DFT results

Crystal; Symmetry; Case; Method; Remark; V_rel (q = 0) [Å3]; Formation energy sensitivity to equibiaxial tensile strain in the (001) plane for the defect with charge 0, ∂E_form/∂ε [meV/%]; Strain derivative of the defect formation energy under uniaxial tension along [100], charge state 0 [meV/%]
ordered Hf0.5Zr0.5O2; No. 7; Al-Y pair (Al_{Zr}–Y_{Zr}), alloy with ordered site occupancies, energetically preferred defect structure taken separately for each charge; HSE06; not checked against measurements; 6.3; -72; -14